[CHGNet 0.3.0 (machine-learned potential)] CuPdSr2 (space group R3m, rhombohedral), -3% biaxial strain in the (11-20) plane: energy relative to the unstrained cell = 5.205 meV/atom, mean in-plane stress, positive in tension = -0.912 GPa
[PET-OMat-S (machine-learned potential)] chalcopyrite LiInTe2 (space group I-42d), +1.6% biaxial strain in the (110) plane: energy relative to the unstrained cell = 2.255 meV/atom, mean in-plane stress, positive in tension = 0.641 GPa
[PET-OMAD-S+D3(BJ) (machine-learned potential)] AlGa3PAs3 (space group Amm2, orthorhombic), +0.75% biaxial strain in the (001) plane: energy relative to the unstrained cell = 0.768 meV/atom, mean in-plane stress, positive in tension = 0.761 GPa
[DFT (r2SCAN)] AgYCaSrSe4 (space group P2/m, monoclinic), -0.8% biaxial strain in the (001) plane: energy relative to the unstrained cell = 1.005 meV/atom, mean in-plane stress, positive in tension = -0.771 GPa
[PET-OMAD-S (machine-learned potential)] In3Ni2 (space group P-3m1, trigonal), +2% biaxial strain in the (11-20) plane, other dimensions held: energy relative to the unstrained cell = 9.967 meV/atom, mean in-plane stress, positive in tension = 4.367 GPa
[vdW-DF2] Ga4TeS3 (space group P3m1), -0.75% biaxial strain in the (0001) plane: energy relative to the unstrained cell = 0.968 meV/atom, mean in-plane stress, positive in tension = -0.691 GPa
[PET-OMat-S (machine-learned potential)] Ga2NiRh3 (space group P-3m1, trigonal), +0.75% shear strain between [0001] and [11-20]: energy relative to the unstrained cell = 0.169 meV/atom, shear stress = 0.531 GPa
[DFT (PBEsol)] InPO4 (space group Cmmm, orthorhombic), +3.6% shear strain between [010] and [100]: energy relative to the unstrained cell = 1.394 meV/atom, shear stress = 1.365 GPa
[DFT (r2SCAN)] SiGe3O8 (space group P-4, tetragonal), +2.4% biaxial strain in the (001) plane, other dimensions held: energy relative to the unstrained cell = 3.053 meV/atom, mean in-plane stress, positive in tension = 1.267 GPa
[mBEEF] chalcopyrite AlCuS2, +1% uniaxial strain along [001]: energy relative to the unstrained cell = 0.324 meV/atom, uniaxial stress, positive in tension = 0.624 GPa
[rSCAN] AlB4N5 (space group I-4, tetragonal), +1.5% biaxial strain in the (001) plane: energy relative to the unstrained cell = 6.183 meV/atom, mean in-plane stress, positive in tension = 9.945 GPa
[Stillinger-Weber (force field)] Hg2Zn4S3Se3 (space group P3m1), -2% uniaxial strain along [0001]: energy relative to the unstrained cell = 2.556 meV/atom, uniaxial stress, positive in tension = -1.769 GPa
[DFT (PBEsol)] Zr2TaNbO8F2 (space group P2), +2.25% biaxial strain in the (001) plane: energy relative to the unstrained cell = 12.47 meV/atom, mean in-plane stress, positive in tension = 6.471 GPa
[DFT (PBEsol)] Zn3Be2Se4Te (space group R3m, rhombohedral), -1% biaxial strain in the (11-20) plane: energy relative to the unstrained cell = 1.775 meV/atom, mean in-plane stress, positive in tension = -1.350 GPa
[DFT (r2SCAN)] Al4InSb5 (space group Imm2, orthorhombic), +3% biaxial strain in the (001) plane, other dimensions held: energy relative to the unstrained cell = 19.27 meV/atom, mean in-plane stress, positive in tension = 3.161 GPa
[PET-OMAD-S (machine-learned potential)] orthorhombic Mo2ZrO8, +1% uniaxial strain along [010]: energy relative to the unstrained cell = 0.244 meV/atom, uniaxial stress, positive in tension = 0.412 GPa
[SevenNet-l3i5 (machine-learned potential)] Bi2SrS6 (space group P-31m, trigonal), +1% uniaxial strain along [1-100]: energy relative to the unstrained cell = 0.176 meV/atom, uniaxial stress, positive in tension = 0.202 GPa
[hybrid DFT (HSE06)] rock-salt CdO, +1.6% biaxial strain in the (001) plane: energy relative to the unstrained cell = 3.792 meV/atom, mean in-plane stress, positive in tension = 2.799 GPa
[DFT (PBEsol)] 8H-ZnS (space group P6_3mc, hexagonal), -3.6% biaxial strain in the (10-10) plane, other dimensions held: energy relative to the unstrained cell = 30.74 meV/atom, mean in-plane stress, positive in tension = -7.663 GPa
[DFT (r2SCAN)] CoTlCl3 (space group P6_3/mmc, hexagonal), -0.8% biaxial strain in the (10-10) plane (remark: doubtful: the cells may be in different spin or electronic states, so their differences needn't come from the stated change): energy relative to the unstrained cell = -0.284 meV/atom, mean in-plane stress, positive in tension = -0.231 GPa
[SCAN] HfAg2LiNaS4 (space group P-42m, tetragonal), +2% biaxial strain in the (001) plane, other dimensions held: energy relative to the unstrained cell = 4.894 meV/atom, mean in-plane stress, positive in tension = 1.614 GPa
[MACE-MPA-0 (machine-learned potential)] PdPt6Ti (space group P4/mmm, tetragonal), +2% biaxial strain in the (001) plane: energy relative to the unstrained cell = 7.687 meV/atom, mean in-plane stress, positive in tension = 3.778 GPa
[DFT (PBEsol)] Cd2PbRb2Se4 (space group C2/m, monoclinic), +1% uniaxial strain along [010]: energy relative to the unstrained cell = 0.397 meV/atom, uniaxial stress, positive in tension = 0.418 GPa
[LAK] AlInSb2 (space group P-4m2, tetragonal), +1.6% biaxial strain in the (001) plane: energy relative to the unstrained cell = 4.151 meV/atom, mean in-plane stress, positive in tension = 1.190 GPa